Computed values

gallium nitride, Mn–H complex (Mn_Ga–H_i), charge 0, spin 5/2, about C3v symmetry, nucleus: Ga with 4 N at 1.94 to 1.99 Å, 4.46 Å from the atom with the most spin
functional: DD-PBE0 on HSE06 geometries
quadrupole coupling eQVzz/h of ⁶⁹Ga: 9.95 MHz
net spin on the atom (in its Voronoi cell): 0.013 electrons